Simulation summary

We ran r2SCAN on Au<sub>3</sub>Co<sub>3</sub>Cu<sub>2</sub>Sc<sub>8</sub> in I4/mmm (remark: doubtful: it includes the strain energy of another functional's geometry) and found that its mixing energy relative to Sc<sub>4</sub>Au<sub>3</sub>Cu and Sc<sub>4</sub>Co<sub>3</sub>Cu in the P4/mmm structure is 81.26 meV atom⁻¹.